Calculated properties

Q: What does HISS give for the Si-site vacancy in the interface region of SiO2 on a 4H-SiC(1-100) substrate (2.8 Å into the 4H-SiC from interface 1, at a site bonded to 4 C) (remark: one site in one model; the defect moves or rebonds away from this site; the same calculation in HSE06 missed its lab check)?
A: The effective correlation energy U for defect charge q = +1 is 1.07 eV, the effective correlation energy U for defect charge q = 0 is -0.53 eV and the effective correlation energy U for defect charge q = -1 is 0.89 eV.

Q: What does r2SCAN meta-GGA give for a vacant Al site near the interface of SiO2 on both polar faces of Al0.25Ga0.75N (3.1 Å into the Al0.25Ga0.75N from interface 1, the metal face, (0001), of Al0.25Ga0.75N against SiO2, at a site bonded to 4 N) (remark: one site in one model; includes a wider rearrangement of the stack; not converged with the cell's size; the same calculation in HSE06 missed its lab check)?
A: The effective correlation energy U for defect charge q = -2 is 0.33 eV.